DFT-PBE predicts that zinc-blende cadmium telluride in F-43m, No. 216 (biaxial ε_∥ = +3%, (111) plane) has an energy relative to the unstrained cell of 12.06 meV/atom and a mean in-plane stress, positive in tension of 1.812 GPa. PET-OMAD-S (machine-learned potential) gives Hf2Zr4C3N3 in C2/m (-2.4% biaxial strain in the (100) plane) an energy relative to the unstrained cell of 22.44 meV/atom and a mean in-plane stress, positive in tension of -12.89 GPa. Tersoff (force field) gives Si7C in P-43m, No. 215 (biaxial ε_∥ = -3%, (001) plane) an energy relative to the unstrained cell of 17.93 meV/atom and a mean in-plane stress, positive in tension of -5.750 GPa. DFT (r2SCAN) predicts that ordered Sn0.125Ge0.125Si0.75 in Amm2, No. 38 (+1.6% uniaxial deformation along [010], cell otherwise fixed) has an energy relative to the unstrained cell of 2.894 meV/atom and a uniaxial stress, positive in tension of 2.639 GPa.